Calculated properties

We ran DFT (r2SCAN) on NbCo2Ru (P4/mmm) and found that its magnitude of e²qQ/h at the Co site is 16.8 MHz, its highest ν_NQR(Co) is 3.57 MHz, its EFG tensor eigenvalue Vzz for Ru is -1.23 ×10²¹ V/m², its η of the EFG at Ru is 0.00, its magnitude of e²qQ/h at the Ru site is 13.7 MHz and its highest ν_NQR(Ru) is 4.10 MHz.
We ran DFT (r2SCAN) on Ca2La2Y (P-3m1) and found that its magnitude of e²qQ/h at the La site is 8.02 MHz, its highest ν_NQR(La) is 1.72 MHz, its EFG tensor eigenvalue Vzz for Y is 3.12 ×10²¹ V/m² and its η of the EFG at Y is 0.00.
When Mg3Zr2Ti2 (Cmmm) is calculated with DFT (r2SCAN), the magnitude of e²qQ/h at the Ti site is 3.60 MHz and the highest ν_NQR(Ti) is 0.755 MHz.
When KLaZnS3 (Pnma) is calculated with DFT (r2SCAN), the magnitude of e²qQ/h at the La site is 34.4 MHz, the highest ν_NQR(La) is 6.88 MHz, the EFG tensor eigenvalue Vzz for Zn is -3.49 ×10²¹ V/m², the η of the EFG at Zn is 0.98, the magnitude of e²qQ/h at the Zn site is 10.3 MHz and the highest ν_NQR(Zn) is 2.74 MHz.
When SrMnO3 (strontium manganite) (P63mc) is calculated with r2SCAN+U, the magnitude of e²qQ/h at the Mn site is 16.9 MHz, the highest ν_NQR(Mn) is 5.07 MHz, the EFG tensor eigenvalue Vzz for O is -6.51 ×10²¹ V/m², the η of the EFG at O is 0.14, the magnitude of e²qQ/h at the O site is 4.03 MHz and the highest ν_NQR(O) is 1.20 MHz.
When CaMnOS (Pnma) is calculated with DFT (r2SCAN), the magnitude of e²qQ/h at the Mn site is 55.8 MHz, the highest ν_NQR(Mn) is 16.0 MHz, the EFG tensor eigenvalue Vzz for O is 2.38 ×10²¹ V/m², the η of the EFG at O is 0.69, the magnitude of e²qQ/h at the O site is 1.47 MHz and the highest ν_NQR(O) is 0.410 MHz.
When Ca2NiPt4Ge3 (P-4m2) is calculated with DFT (r2SCAN), the magnitude of e²qQ/h at the Ni site is 14.1 MHz and the highest ν_NQR(Ni) is 7.07 MHz.
We ran DFT (r2SCAN) on ZrTi2Rh (Immm) and found that its magnitude of e²qQ/h at the Ti site is 13.0 MHz, its highest ν_NQR(Ti) is 2.56 MHz, its EFG tensor eigenvalue Vzz for Rh is 5.56 ×10²¹ V/m² and its η of the EFG at Rh is 0.99.